crystal, space group, experimental value, method, remark, bulk modulus [GPa]
Al₃Ga₂As₅, "R3m, #160", -, PET-OMat-S+D3(BJ) (machine-learned potential), -, 70
In₂S₂Se, "Immm, #71", -, rev-vdW-DF2, -, 44
GeO2, Ama2, "GeO2 (rutile, P42/mnm): bulk modulus = 258.85 GPa (293 K, adiabatic, Hill average of single-crystal constants, ultrasonic pulse)", PET-OMAD-S (machine-learned potential), -, 28
Cu₄Si₂S₄TeSe, "Cm, #8", -, GGA-PBEsol, -, 82
RbMg2BO3Br2, R32, -, SevenNet-l3i5 (machine-learned potential), -, 21
Zr₃C₂, "P3̄m1, #164", -, vdW-DF3-opt2, -, 148
PbIn₂, "C2/m, #12", -, PET-MAD-S 1.6 (machine-learned potential), -, 43
Sc2SbAs, R-3m, -, PET-OMAD-S (machine-learned potential), -, 77
Zr4AsP, Imma, -, GGA-PBEsol, -, 140
Ba₂Li₂PAs, "P6̄m2, #187", -, LDA, -, 44
MgCu₂SiSeTe₃, "Cm, #8", -, SevenNet-l3i5 (machine-learned potential), -, 50
Pd₂HfSi₂, "I4/mmm, #139", -, PET-OMAD-S (machine-learned potential), doubtful: the cell is unstable against strain in DFT, 175
In₂MgSeS₃, "P1, #1", -, GGA-PBEsol, -, 30
MgRuPd2, P4/mmm, -, GGA-PBEsol, -, 173
RhCaGeSi₂, "I4mm, #107", -, GGA-PBEsol, -, 105
RuPt5, Cmmm, -, MACE-MPA-0 (machine-learned potential), -, 264
ZnBeS₂, "P4̄m2, #115", -, SG4, -, 88
RbAu2PS4, I222, -, GGA-PBEsol, -, 18
CSi₃, "P3̄m1, #164", -, PET-OMAD-S (machine-learned potential), -, 115
ZnMgSe₂, "Cm, #8", -, GGA-PBEsol, -, 55
Cu2SnSiAs4, I-42m, -, GGA-PBEsol, -, 76
Bi₄Se₂S, "R3̄m, #166", -, LDA, -, 48
SnHgAs₂, "I4̄2d, #122", -, PET-OMat-S (machine-learned potential), -, 46
HfCuAl, P-6m2, -, HSE06, -, 126
Al₇Ag, "P1̄, #2", -, GGA-PBEsol, -, 87
Mg₂KRbAs₂, "P4mm, #99", -, PET-OMat-S (machine-learned potential), -, 23
Zn₂W₂NbTa₃, "I4mm, #107", -, HSE06, -, 201
InLuLiCa, "F4̄3m, #216", -, BEEF-vdW, -, 37
Mg6HgO7, I4/mmm, -, GGA-PBEsol, -, 143
PbAuNi₂, "Fm3̄m, #225", -, PET-OMAD-S (machine-learned potential), -, 148
Rh₃Ru₃MoTa, "P6̄m2, #187", -, PET-OMAD-S (machine-learned potential), -, 282
LaZnGa, Imm2, -, PET-MAD-S 1.6 (machine-learned potential), -, 34